DFT results

hexagonal PdWP₂ in P6₃/mmc by r2SCAN+SOC (remark: doubtful) -> electronic density of states near the Fermi level (within about 0.2 eV) 0.256 states/eV per atom
hexagonal Zr₆SnBi₂ in P-62m by HSE -> electronic density of states near the Fermi level (within about 0.2 eV) 0.263 states/eV per atom
LaRhGe in P63/mmc, (11-20) surface, 4.2 Å film by r²SCAN -> electronic density of states near the Fermi level (within about 0.2 eV) 0.775 states/eV per atom
D019 Ti3Sn in P63/mmc by DFT-LDA -> electronic density of states near the Fermi level (within about 0.2 eV) 1.114 states/eV per atom
In5PAs4 in I4/mmm, (110) surface, 11.2 Å film by r²SCAN (remark: doubtful) -> electronic density of states near the Fermi level (within about 0.2 eV) 0.580 states/eV per atom
VPd2NiGe2 in P21/m, (100) surface, 12.4 Å film by r2SCAN+rVV10 -> electronic density of states near the Fermi level (within about 0.2 eV) 0.650 states/eV per atom
FeCuAl in P4/nmm by r²SCAN -> electronic density of states near the Fermi level (within about 0.2 eV) 0.419 states/eV per atom, spin polarization P close to the Fermi level -28.70 %, maximum site-projected spin moment 2.532 μ_B
tetragonal YPt₂GaGe in P4/nmm, (100)-oriented surface, 4.1 Å thick layer by GGA-PBEsol -> electronic density of states near the Fermi level (within about 0.2 eV) 0.516 states/eV per atom
orthorhombic ZrSnSe₄ in Pmn2₁, sheet, 3 layers thick by optB88-vdW -> electronic density of states near the Fermi level (within about 0.2 eV) 0.328 states/eV per atom
trigonal WCo₄Al in P-3m1, (10-10)-oriented surface, 4.0 Å thick layer by WC -> electronic density of states near the Fermi level (within about 0.2 eV) 1.454 states/eV per atom, spin polarization P close to the Fermi level -43.08 %, maximum site-projected spin moment 1.525 μ_B
NiSi2 in Fm-3m, (311) surface, 14.6 Å film by optPBE-vdW -> electronic density of states near the Fermi level (within about 0.2 eV) 0.209 states/eV per atom
tetragonal ordered Ta₀.₁₂₅Nb₀.₈₇₅ in I4/mmm, (100)-oriented surface, 6.9 Å thick layer by HSE (remark: doubtful) -> electronic density of states near the Fermi level (within about 0.2 eV) 0.860 states/eV per atom